DFT results

With r2SCAN+rVV10, we obtain for CuBr(110) [F-43m] on LaGaO3(100) [Pnma] a work of separation of 0.892 J m-2, a shortest nearest-neighbour distance across the interface of 1.93 Å and a potential step due to the interface dipole of 0.932 eV.